First-principles data

[HISS] diamond-cubic Ge [Fd-3m], N on Ge's site, net spin 0 μB at charge +1 and 1 μB at charge 0 (remark: such values missed their lab check): photon energy of vertical emission on electron capture at charge +1, if radiative = 0.48 eV, vertical absorption energy for exciting an electron from the defect at charge 0 to the conduction band = 0.55 eV, vertical photoluminescence energy for hole capture at charge 0 = 0.51 eV, vertical photoionisation energy for hole release from charge state +1 = 0.58 eV
[B2GP-PLYP-D3(BJ)//ωB97X-D3(BJ)] gaseous AlMe(SMe), name: (methanethiolato)(methyl)aluminium (remark: not checked against measurements): first vertical ionization energy = 7.26 eV, IP_ad = 6.45 eV, vertical electron affinity = 0.93 eV, adiabatic electron affinity EA_ad = 1.32 eV, vertical photodetachment energy of the anion = 1.61 eV
[HSE06] HZO (HfZrO4) [P-1, no. 2], La dopant on a Hf site, an ordered alloy (remark: not checked against measurements): highest stable defect charge state = 1 e, lower end of the stable charge-state range = -1 e
[RPBE] Mn solute atom at the [001] symmetric tilt Σ5 (310) grain boundary in face-centred cubic Rh, one solute atom per 0.91 nm² (remark: only its sign in r2SCAN was checked against measurements): Rice-Wang change in work of separation per solute atom, solute left in its as-cleaved position (negative if embrittling) = -0.01 eV
[DD-PBE0] substitutional N at the O site in a-InGaZnO with In:Ga:Zn = 1:1:4, at an O site originally bonded to Zn at 1.94 Å, Zn at 1.99 Å, Zn at 2.01 Å, Zn at 2.02 Å, Fermi level at the conduction band minimum, against ½N2 and ½O2 (remark: a learned potential made the glass; not checked against measurements, and a related check on crystals missed; one site in one model; may include the glass's own relaxation; includes a lasting rearrangement of the glass): E_form, charge state +1 = 5.67 eV
[transition-state theory on rev-vdW-DF2//r²SCAN+rVV10] a-HfO2 with a surface OH coverage of 6.7 per nm², reaction OH* + pyrrole → NC4H4* + H2O, 1.19 nm² cell, gas at 10 Pa (remark: this method missed its lab check on sticking probabilities; an approximate top, which may be no true saddle; one patch of a glass that a learned potential made): Arrhenius activation energy at 250 °C, relative to the adsorbed state = 0.48 eV, log10 of the forward rate constant from the adsorbed state (s⁻¹) at 250 °C = 7.0, lg(k_rev/s⁻¹), T = 250 °C = 11.4, log10 of the reactive sticking probability at 250 °C = -7.2
[r2SCAN] Ga dangling bond (backed by three N) with added Cl near the interface of Al2O3 on Al0.25Ga0.75N(0001), 0.8 Å into the Al0.25Ga0.75N from interface 1, the Ga face, (0001), of Al0.25Ga0.75N against Al2O3 (remark: one site in one model; the site was built around H, so may be tight; a lower structure may be missing; not checked against measurements): energy of reaction for passivation, with the atomic chemical potential fixed by Cl2 molecules and EF at the centre of the Al0.25Ga0.75N band gap (negative if energy is released) = -0.93 eV, passivation reaction energy (negative if exothermic) from HCl, releasing 1/2 H2 (Fermi level at mid-gap of Al0.25Ga0.75N) = 0.03 eV
[transition-state theory with Eckart tunneling on r²SCAN-D4//ωB97X-D3(BJ)] the gas-phase protolysis RhCl(CO)2 + HCOOH → Rh(HCOO)(CO)2 + HCl (remark: the same calculation in ωB97M-V missed its lab check on rates; overstated, as the saddle lies below the reactants): log10 of the bimolecular rate constant in cm³/(molecule·s) at 100 °C (high-pressure limit) = -10.2, log10 of the bimolecular rate constant in cm³/(molecule·s) at 200 °C (high-pressure limit) = -11.2, log10 of the bimolecular rate constant in cm³/(molecule·s) at 300 °C (high-pressure limit) = -11.8, log10 of the bimolecular rate constant in cm³/(molecule·s) at 400 °C (high-pressure limit) = -12.3
[transition-state theory on RPBE//r²SCAN+rVV10] α-cristobalite SiO2(101) surface with 4.9 single silanols/nm², etch step (*O)3GeF + H2O(g) → (*O)2GeF(OH) + *OH (H2O breaking the Ge-O back bond; Ge in place of the reacting Si atom), 1.63 nm² cell (remark: r2SCAN+rVV10 missed its lab check on barriers; a higher saddle may lie on the way): log10 of the reaction rate per free site in s⁻¹ from the gas phase at 1 Torr and 25 °C = -17.0, log10 of the reaction rate per free site in s⁻¹ from the gas phase at 1 Torr and 250 °C = -9.0, log10 of the reaction rate per free site in s⁻¹ from the gas phase at 1 Torr and 600 °C = -4.6, log10 of the rate constant in s⁻¹ for passage from the adsorbed state through the TS at 25 °C = -11.4, log10 of the rate constant in s⁻¹ for passage from the adsorbed state through the TS at 250 °C = -1.4, log10 of the rate constant in s⁻¹ for passage from the adsorbed state through the TS at 600 °C = 3.8
[detailed balance with unit sticking on rev-vdW-DF2] CH3CH(CH3)CH(CH3)CH3 adsorbed on the Ru(0001) surface (remark: this method missed its lab check on binding energies): log10 of the rate constant for desorption in s⁻¹ at 200 °C = 8.7, log10 of the rate constant for desorption in s⁻¹ at 300 °C = 9.9, log10 of the rate constant for desorption in s⁻¹ at 400 °C = 10.7
[HSE06-D3(BJ)//r²SCAN+rVV10] a-Al2O3 with a surface OH coverage of 7.2 per nm², reaction [CHO2]* + MoCl5 → Cl* + [CHO2]MoCl4* at a full inhibitor layer of HCOOH (bound by HCOOH + OH* → CHO2* + H2O; 4.5 per nm²), 1.11 nm² cell (remark: not checked against measurements; in the adsorbed product the ligand only bridges to the surface; one patch of a glass that a learned potential made; the slab has a lower form): E(adsorbed products) − E(separated reactants) = -0.62 eV
[transition-state theory on r²SCAN+rVV10] silicon (111) surface with one Si–H bond per top-layer atom, reaction Si-H* + MgCp2 → Si-Mg(C5H5)* + CpH (ligand exchange on a hydrogen-ended surface), 1.15 nm² cell (remark: not checked against measurements): lg(k/s⁻¹) for passage over the barrier from the adsorbed state at 100 °C = -6.2, lg(k/s⁻¹) for passage over the barrier from the adsorbed state at 200 °C = -2.2, lg(k/s⁻¹) for passage over the barrier from the adsorbed state at 300 °C = 0.5, lg(k/s⁻¹) for passage over the barrier from the adsorbed state at 400 °C = 2.4